DFT results

## Ti8Fe6IrPt (space group I4/mmm), -3% biaxial strain in the (110) plane
PET-MAD-S 1.6 (machine-learned potential) results
V/N: 13.0 Å3/atom